First-principles data

1. MgHgSe2 (space group P3m1): r2SCAN+rVV10 rms vibrational amplitude of magnesium in the c direction at 298 K 0.158 Å, square root of the mean-square displacement (MSD) of Mg along an axis normal to c at 298 K 0.138 Å, rms vibrational amplitude of mercury in the c direction at 298 K 0.208 Å, square root of the mean-square displacement (MSD) of Hg along an axis normal to c at 298 K 0.200 Å, rms vibrational amplitude of selenium in the c direction at 298 K 0.150 Å, square root of the mean-square displacement (MSD) of Se along an axis normal to c at 298 K 0.145 Å
2. rhombohedral GdScB2O6 (space group R-3, no. 148): r2SCAN + SOC magneto-crystalline anisotropy energy density K_MCA -0.066 MJ/m³, anisotropy energy E_ani -0.046 meV per magnetic atom
3. RhSn2/GaN(0001) contact: DFT-r2SCAN interfacial energy 1.43 J/m2
4. Sc4FeIn3 (space group P4/mmm): r2SCAN + SOC local orbital moment on Fe for spin quantisation along the c axis 0.047 Bohr magnetons, Fe orbital moment for magnetization along the a axis 0.056 Bohr magnetons
5. Pm-3m CsPbF3(100) on I4/mmm Ca2ZnN2(001): r2SCAN+rVV10 with HSE06 band edges (remark: this method missed its lab check) ΔEc (film relative to the substrate) 0.32 eV
6. Cr5Rh6Sn (space group Immm): DFT-r2SCAN E_hull 29 meV/atom
7. Sc3PbB (space group Pm-3m), electrons: HSE06 + SOC thermopower at 900 K for a doping level of 1e+18 cm⁻³ 30 uV/K, thermopower at 900 K for a doping level of 1e+19 cm⁻³ 29 uV/K, thermopower at 900 K for a doping level of 1e+20 cm⁻³ 21 uV/K, thermopower at 900 K for a doping level of 1e+21 cm⁻³ -47 uV/K
8. SrCuNb2O6F (space group I-4m2): HSE06 + SOC S_undoped(600 K) -1029 uV/K
9. cubic Hg4K3F12 (space group Im-3, no. 204): DFT-r2SCAN principal component of the electric field gradient at the mercury site 8.49 ×10²¹ V/m², Hg quadrupolar asymmetry parameter ηQ 0.00
10. tetragonal Ga2ZnAuBa (space group I-4m2, no. 119): DFT-r2SCAN principal component of the electric field gradient at the gold site 8.46 ×10²¹ V/m², Au quadrupolar asymmetry parameter ηQ 0.00
11. Fe2Pd8Te (space group C2/m): r2SCAN + SOC magneto-crystalline anisotropy energy density K_MCA 0.023 MJ/m³, anisotropy energy E_ani 0.012 meV per magnetic atom
12. BaH2(100) with a CuS(0001) overlayer: r2SCAN+rVV10 (remark: this method failed a lab check: work of separation) work of separation 0.93 J/m2